We ran r2SCAN+rVV10 on MgNb2O4 (Pnnm, No. 58) and found that its G-modulus is 127 GPa and its Young's modulus (Y) is 309 GPa.